First-principles data

Rb3K3Te2S4 in P-62m, No. 189 was studied in r²SCAN+rVV10, where its Bader volume averaged over Rb sites equals 31.0 Å³, its Bader volume averaged over K sites equals 22.5 Å³, its Bader volume averaged over Te sites equals 53.3 Å³ and its Bader volume averaged over S sites equals 37.6 Å³. Within DFT (r2SCAN), NiGeP3 in Cc, No. 9 is found to have a Bader volume averaged over Ni sites of 11.6 Å³, a Bader volume averaged over Ge sites of 17.0 Å³ and a Bader volume averaged over P sites of 17.1 Å³.